Computed values

tetragonal germanium(IV) oxide, pair made of a Ge vacancy defect and a Sb-on-Ge substitution, charge -2, spin 1/2, about C1 symmetry, nucleus: Sb with 6 O at 1.86 to 2.04 Å, part of the defect, 4.44 Å from the atom with the most spin by DD-PBE0 on HSE06 geometries (remark: the isotropic part lacks core polarization) -> isotropic ¹²¹Sb hyperfine coupling a -3.37 MHz, axial ¹²¹Sb hyperfine coupling b (A∥ = a + 2b) 0.19 MHz